Simulation summary

Q: What does PBEsol on HSE06 geometries give for Ir at the Si position in β-N4Si3 (space group P63/m) (charge -2, spin 1/2, about C1 symmetry, nucleus: Si with 4 N at 1.66 to 1.78 Å, 2.78 Å from the atom with the most spin) (remark: the ground state is unsure; the isotropic part lacks core polarization)?
A: The Fermi-contact hyperfine coupling a for silicon-29 is 3.40 MHz and the A_dip(²⁹Si) (A∥ = A_iso + 2A_dip) is -2.01 MHz.